Computed values

Within transition-state theory on rev-vdW-DF2//r2SCAN+rVV10, the reaction MoO2Cl2 → MoOCl2* + O* at a full inhibitor layer of butylphosphonic acid (bound by BuPO3H2 → PC4H10O3* + ½ H2; 5.4 per nm²) on bare Co(0001) (1.47 nm² cell, gas at 10 Pa) (remark: not checked against measurements; a higher saddle may lie on the way; an unconfirmed saddle; the inhibitors move aside, over an unknown barrier; the product can fall back, so it assumes a further step that takes 1 s; the top may be a constrained point on the way into the layer; with estimated vibrations) is found to have a log₁₀ of the net reaction rate per surface site (s⁻¹) at 250 °C, side reactions ignored of -40.1, a log₁₀ of the net reaction rate per surface site (s⁻¹) at 400 °C, side reactions ignored of -31.2 and a log₁₀ of the net reaction rate per surface site (s⁻¹) at 550 °C, side reactions ignored of -25.7.
Within transition-state theory on optB88-vdW//r2SCAN+rVV10, the reaction Ru(EtCp)2 → C14H17Ru* + H* (by C-H scission; Ru(EtCp)2 = bis(ethylcyclopentadienyl)ruthenium) at a full inhibitor layer of 1-hexene (bound by BuCHCH2 → C6H11* + ½ H2; 4.4 per nm²), less one molecule per cell, on clean (0001) facet of Ru (A = 1.57 nm², P = 10 Pa) (remark: not checked against measurements; an unconfirmed saddle; assumes that the H is carried off; with estimated vibrations) is found to have a log₁₀ of the net reaction rate per surface site (s⁻¹) at 150 °C, side reactions ignored of 4.2, a log₁₀ of the net reaction rate per surface site (s⁻¹) at 250 °C, side reactions ignored of 4.0 and a log₁₀ of the net reaction rate per surface site (s⁻¹) at 350 °C, side reactions ignored of 3.4.
Within transition-state theory on optB88-vdW//r2SCAN+rVV10, the reaction O-H* + MoCp2H2 → O-MoH2(C5H5)* + CpH (MoCp2H2 = bis(cyclopentadienyl)dihydridomolybdenum) on amorphous Ta2O5 with 4.7 OH per nm² (1.27 nm² cell, gas at 10 Pa) (remark: r2SCAN+rVV10 missed its lab check on sticking probabilities; one patch of a glass that a learned potential made; the slab has a lower form; with estimated vibrations) is found to have a log₁₀ of the net reaction rate per surface site (s⁻¹) at 150 °C, side reactions ignored of -10.3, a log₁₀ of the net reaction rate per surface site (s⁻¹) at 250 °C, side reactions ignored of -6.6, a log₁₀ of the net reaction rate per surface site (s⁻¹) at 350 °C, side reactions ignored of -5.6 and a log₁₀ of the net reaction rate per surface site (s⁻¹) at 450 °C, side reactions ignored of -4.9.
Within r2SCAN+rVV10, the reaction Ru(cymene)(chd) → Ru(cymene)* + chd (with further changes of bonds; Ru(cymene)(chd) = (1,3-cyclohexadiene)(p-cymene)ruthenium) on TiN(111) covered by a complete O layer continuing the N sublattice, with H on one third of the O atoms (simulation cell cross-section 0.93 nm²) (remark: other bonds change too) is found to have a Ru-O distance of the bond formed in the reaction, in the product geometry of 2.06 Å.
Within r2SCAN+rVV10, the reaction Ge-H* + MoO2Cl2 → Ge-(MoO2Cl2·H)* on Ge(100)-(2×1) with H-Ge-Ge-H surface dimers (one H per dimer atom) (simulation cell cross-section 1.28 nm²) is found to have a H-Mo distance of the bond formed in the reaction, in the product geometry of 1.70 Å and an O-Ge distance of the bond formed in the reaction, in the product geometry of 1.83 Å.
Within r2SCAN+rVV10, the reaction [C2H3O2]* + MoO2(acac)2 → acac* + [C2H3O2]MoO2(acac)* (MoO2(acac)2 = bis(acetylacetonato)dioxomolybdenum) at a full inhibitor layer of acetic acid (bound by AcOH → C2H3O2* + ½ H2; 7.4 per nm²) on clean (110) facet of W (simulation cell cross-section 1.48 nm²) (remark: not checked against measurements; a surface atom is drawn up, over an unknown barrier; from a constrained structure, not a true saddle) is found to have a TS energy relative to separated reactants of 6.21 eV and a reaction barrier from the adsorbed state of 7.03 eV.
The reaction Hf(NMe2)4 → HfC8H24N4(H)* (in which the surface's O-H bond parts, with what it took from the surface in brackets; Hf(NMe2)4 = tetrakis(dimethylamido)hafnium) at a full inhibitor layer of benzoic acid (bound by PhCOOH + OH* → C7H5O2* + H2O; 5.0 per nm²), less one molecule per cell, on amorphous HfO2 with 6.7 OH per nm² (1.19 nm² cell, gas at 10 Pa) was studied in transition-state theory on rev-vdW-DF2//r2SCAN+rVV10 (remark: not checked against measurements; from a constrained structure, not a true saddle; one patch of a glass that a learned potential made; with estimated vibrations), where its Arrhenius activation energy at 250 °C, relative to the adsorbed state equals 1.72 eV, its log10 of the first-order rate constant for reaction of the adsorbed species, in s⁻¹, at 250 °C equals -6.7, its lg(k<sub>rev</sub>/s⁻¹), T = 250 °C equals 5.9 and its log10 of the forward rate per site in s⁻¹ at 250 °C, ignoring the reverse reaction equals -16.5.
Within transition-state theory on optB88-vdW//r2SCAN+rVV10, the reaction O-H* + hexyne → O-(hexyne·H)* (hexyne = 3-hexyne) on amorphous-like RuO<sub>2</sub> layer on Ru(0001) with 3.8 surface OH per nm² (modelling Ru's native oxide) (A = 1.57 nm², P = 10 Pa) (remark: r2SCAN+rVV10 missed its lab check on sticking probabilities; a structure isn't fully relaxed; its electronic state is in doubt; one patch of a glass that a learned potential made; other bonds change too; the path was followed in a higher electronic state; with estimated vibrations) is found to have a log10 of the first-order rate constant for reaction of the adsorbed species, in s⁻¹, at 250 °C of -1.2.
The initial uptake of tetrakis(tert-butoxo)hafnium with no inhibitor on TiN(111), with a full layer of NH in the places of the next N versus amorphous HfO2 with 6.7 OH per nm² (precursor supplied at 10 Pa) was studied in transition-state theory on rev-vdW-DF2//r2SCAN+rVV10 (no better than guessing on published processes) (remark: this method missed its lab check on sticking probabilities; first steps on ideal surfaces, not a film's selectivity; one patch of a glass that a learned potential made; this approach missed its lab check on selectivity; uptake on NH-covered TiN may be too high), where its log10 relative uptake rate of TiN with a NH adlayer with respect to HfO<sub>2</sub> at 150 °C equals -11.5, its log10 relative uptake rate of TiN with a NH adlayer with respect to HfO<sub>2</sub> at 250 °C equals -11.1 and its log10 relative uptake rate of TiN with a NH adlayer with respect to HfO<sub>2</sub> at 350 °C equals -10.6.
Tricarbonyl(trimethylenemethane)ruthenium adsorbed on a full inhibitor layer of butylphosphonic acid (bound by BuPO3H2 → PC4H10O3* + ½ H2; 4.8 per nm²), less one molecule per cell, on clean (111) facet of Pt (simulation cell cross-section 1.67 nm²) was studied in transition-state theory on optB88-vdW//r2SCAN+rVV10 (remark: not checked against measurements; the reference layer relaxed to a lower form; with estimated vibrations), where its Arrhenius E<sub>a</sub> for molecular desorption at 250 °C equals 0.79 eV, its log10 of the molecular desorption rate constant in s⁻¹ at 150 °C equals 8.1, its log10 of the molecular desorption rate constant in s⁻¹ at 250 °C equals 9.9 and its log10 of the molecular desorption rate constant in s⁻¹ at 350 °C equals 11.1.
The reaction Ru(cymene)(chd·H)* + H2 → Ru(chd·H)(H2)* + cymene (with the co-reactant's H-H bond parted) on amorphous Si3N4 with 4.3 NH2 and 4.3 NH per nm², carrying the product of N-H* + Ru(cymene)(chd) → N-Ru(cymene)(chd·H)* (simulation cell cross-section 1.16 nm²) was studied in r2SCAN+rVV10 (remark: crowded by its periodic images; one patch of a glass that a learned potential made; the reference surface relaxed to a lower form; the saddle covers only part of the step; the slab has a lower form; the surface rearranged as it relaxed), where its d<sub>TS</sub>(Ru–H) of the bond formed in the reaction equals 1.62 Å, its shorter of the two scissile ruthenium–carbon bond distances at the transition state equals 2.25 Å, its longer of the two scissile Ru–C bond lengths in the TS geometry equals 2.43 Å, its TS imaginary frequency (lower bound) equals 689 cm^-1 and its zero-point energy of the transition state less that of the separated reactants equals 0.10 eV.
The reaction MoH(C5H5)2* + H2 → MoH2(C5H5)2* + H* (with that H on an atom that held the fragment, and then MoC10H12 leaves to the gas) on amorphous TiO<sub>2</sub> with adsorbed O-MoH(C<sub>5</sub>H<sub>5</sub>)<sub>2</sub>* (OH density 4.1 per nm²) from the reaction of molybdenocene dihydride with O-H* that releases H<sub>2</sub> (A = 1.46 nm², P = 10 Pa) was studied in transition-state theory on HSE06-D3(BJ)//r2SCAN+rVV10 (remark: not checked against measurements; an approximate top, which may be no true saddle; an upper limit; one patch of a glass that a learned potential made; with estimated vibrations), where its log₁₀ of the net reaction rate per surface site (s⁻¹) at 150 °C, side reactions ignored equals -3.4, its log₁₀ of the net reaction rate per surface site (s⁻¹) at 250 °C, side reactions ignored equals -2.0, its log₁₀ of the net reaction rate per surface site (s⁻¹) at 350 °C, side reactions ignored equals -1.0 and its log₁₀ of the net reaction rate per surface site (s⁻¹) at 450 °C, side reactions ignored equals -0.3.
The reaction [C6H6N]* + WOCl4 → Cl* + [C6H6N]WOCl3 at a full inhibitor layer of aniline (bound by aniline + OH* → C6H6N* + H2O; 4.5 per nm²), less one molecule per cell, on amorphous Al2O3 with 7.2 OH per nm² (1.11 nm² cell, gas at 10 Pa) was studied in transition-state theory on HSE06-D3(BJ)//r2SCAN+rVV10 (remark: not checked against measurements; from a constrained structure, not a true saddle; its electronic state is in doubt; one patch of a glass that a learned potential made; the slab has a lower form; with estimated vibrations), where its Arrhenius activation energy at 400 °C, relative to the adsorbed state equals 0.89 eV and its log10 of the first-order rate constant for reaction of the adsorbed species, in s⁻¹, at 400 °C equals 6.6.
The reaction Ru(cymene)(chd·H)* + H2 → RuH(cymene)* + chd·H2 on O-Ru(cymene)(chd·H)*-decorated amorphous SiO<sub>2</sub> (4.1 OH per nm²), made by O-H* + Ru(cymene)(chd) → O-Ru(cymene)(chd·H)* (simulation cell cross-section 1.45 nm²) was studied in HSE06-D3(BJ)//r2SCAN+rVV10 (remark: not checked against measurements; a higher saddle may lie on the way; a lower path may exist; a structure isn't fully relaxed; one patch of a glass that a learned potential made; the precursor's own reaction is doubtful; the slab has a lower form), where its reaction barrier from the adsorbed state equals 1.37 eV and its TS energy relative to separated reactants equals 1.22 eV.
Within transition-state theory on optB88-vdW//r2SCAN+rVV10, the reaction Ru(tmm)(CO)3 → Ru(tmm)(CO)2* + CO* (Ru(tmm)(CO)3 = tricarbonyl(trimethylenemethane)ruthenium) at a full inhibitor layer of (dimethylamino)trimethylsilane (bound by SiMe3(NMe2) → SiC5H14N* + ½ H2; 2.0 per nm²) on clean (100) facet of Cu (A = 1.01 nm², P = 10 Pa) (remark: not checked against measurements; the product can fall back, so it assumes a further step that takes 1 s; with estimated vibrations) is found to have a log₁₀ of the net reaction rate per surface site (s⁻¹) at 150 °C, side reactions ignored of -19.8, a log₁₀ of the net reaction rate per surface site (s⁻¹) at 250 °C, side reactions ignored of -18.5 and a log₁₀ of the net reaction rate per surface site (s⁻¹) at 350 °C, side reactions ignored of -17.6.
The reaction [C2H6N]* + Ru(tmm)(CO)3 → [C2H6N]Ru(tmm)(CO)2* + CO (Ru(tmm)(CO)3 = tricarbonyl(trimethylenemethane)ruthenium) at a full inhibitor layer of bis(dimethylamino)dimethylsilane (bound by SiMe2(NMe2)2 → SiC4H12N* + C2H6N*; 1.3 per nm²) on bare TiSi<sub>2</sub> (C54) (001) (A = 1.57 nm², P = 10 Pa) was studied in transition-state theory on r2SCAN+rVV10 (remark: not checked against measurements; a higher saddle may lie on the way; from a constrained structure, not a true saddle; the constraint may raise the top; the slab has a lower form; the true top may be higher; with estimated vibrations), where its log₁₀ of the net reaction rate per surface site (s⁻¹) at 150 °C, side reactions ignored equals -36.2 and its log₁₀ of the net reaction rate per surface site (s⁻¹) at 250 °C, side reactions ignored equals -27.0.
Within transition-state theory on optB88-vdW//r2SCAN+rVV10, the reaction Ru(dmbd)(CO)3 → C9H9O3Ru* + H* (by C-H scission; Ru(dmbd)(CO)3 = tricarbonyl(2,3-dimethylbutadiene)ruthenium) on bare NiAl(110) (0.92 nm² cell, gas at 10 Pa) (remark: r2SCAN+rVV10 missed its lab check on sticking probabilities; other bonds change too; the adsorbed molecule has a nearly broken bond; with estimated vibrations) is found to have a log10 of the first-order rate constant for reaction of the adsorbed species, in s⁻¹, at 250 °C of 2.4.
The reaction Si-H* + HfCl4 → Si-HfCl3* + HCl on H–Si(110) (every top-layer Si singly H-terminated) (simulation cell cross-section 1.25 nm²) was studied in r2SCAN+rVV10 (remark: not checked against measurements), where its reaction energy before product desorption, relative to the separated reactants equals 1.42 eV, its overall energy change of reaction from isolated reactants to isolated products equals 1.62 eV and its energy cost of desorbing the volatile by-product equals 0.20 eV.
The reaction O-H* + MoO2Cl2 → O-MoO2Cl* + HCl on Si<sub>0.5</sub>Ge<sub>0.5</sub>(100):OH,H with OH on Si and H on Ge in each dimer, alternating sides along the row (simulation cell cross-section 1.22 nm²) was studied in HSE06-D3(BJ)//r2SCAN+rVV10 with a ωB97M-V cluster correction (remark: r2SCAN+rVV10 missed its lab check on barriers; one random arrangement of the alloy), where its TS energy relative to separated reactants equals -0.28 eV.
Tetrakis(tert-butoxo)hafnium adsorbed on amorphous Si<sub>2</sub>N<sub>2</sub>O functionalized with NH<sub>2</sub> at 1.7/nm², OH at 3.4/nm² and NH at 3.4/nm² (simulation cell cross-section 1.18 nm²) was studied in transition-state theory on ωB97M-V//r2SCAN+rVV10 (remark: not checked against measurements; a lower, reacted state exists; crowded by its periodic images; one patch of a glass that a learned potential made; the slab has a lower form), where its Arrhenius E<sub>a</sub> for molecular desorption at 250 °C equals 1.40 eV, its log10 of the molecular desorption rate constant in s⁻¹ at 150 °C equals 5.9, its log10 of the molecular desorption rate constant in s⁻¹ at 250 °C equals 9.1, its log10 of the molecular desorption rate constant in s⁻¹ at 350 °C equals 11.3 and its log10 of the molecular desorption rate constant in s⁻¹ at 450 °C equals 12.8.
Tetrakis(dimethylamido)hafnium adsorbed on a full inhibitor layer of butanethiol (bound by BuSH + OH* → C4H9S* + H2O; 5.8 per nm²), less one molecule per cell, on hydroxylated hexagonal La<sub>2</sub>O<sub>3</sub>(0001) (10.0 OH/nm²) (A = 1.20 nm², P = 10 Pa) was studied in transition-state theory on r2SCAN+rVV10 (remark: not checked against measurements; the slab has a lower form; the surface has many forms, and lower ones may exist; with estimated vibrations), where its log10 θ<sub>eq</sub> of the intact molecule at 250 °C, neglecting reactions equals -9.0.
The reaction HfCp2Me2 → Hf(C5H5)2Me* + Me* (HfCp2Me2 = bis(cyclopentadienyl)dimethylhafnium) on native cobalt oxide, modelled as wurtzite CoO(0001) with 5.7 bridging OH/nm² (A = 1.40 nm², P = 10 Pa) was studied in transition-state theory on optB88-vdW//r2SCAN+rVV10 (remark: r2SCAN+rVV10 missed its lab check on sticking probabilities; a lower path may exist; the product can fall back, so it assumes a further step that takes 1 s; this method nearly closes the oxide's gap), where its log₁₀ of the net reaction rate per surface site (s⁻¹) at 150 °C, side reactions ignored equals 3.0, its log₁₀ of the net reaction rate per surface site (s⁻¹) at 250 °C, side reactions ignored equals 1.2, its log₁₀ of the net reaction rate per surface site (s⁻¹) at 350 °C, side reactions ignored equals -1.2 and its log₁₀ of the net reaction rate per surface site (s⁻¹) at 450 °C, side reactions ignored equals -3.0.
The reaction O-H* + MoO2(acac)2 → O-MoO(OH)(acac)2* (MoO2(acac)2 = bis(acetylacetonato)dioxomolybdenum) on Cu<sub>2</sub>O(100) with 5.6 bridging OH per 100 Å² (model for the native oxide on copper) (simulation cell cross-section 1.43 nm²) was studied in rev-vdW-DF2//r2SCAN+rVV10 (remark: not checked against measurements), where its reaction energy from the separated reactants to the adsorbed products, with the surface annealed equals -1.18 eV.
The reaction Mo(PhEt)* + H2 → Mo(H2)* + PhEt (with the co-reactant's H-H bond parted) on AlN(0001), with NH2 on three in four of the top Al atoms and NH3 on the rest, carrying the product of Mo(PhEt)2 → Mo(PhEt)* + PhEt (simulation cell cross-section 1.00 nm²) was studied in HSE06-D3(BJ)//r2SCAN+rVV10 (remark: not checked against measurements; its electronic state is in doubt; the polar slab has an unscreened field; the precursor's own reaction is doubtful), where its overall energy change of reaction from isolated reactants to isolated products equals 1.53 eV.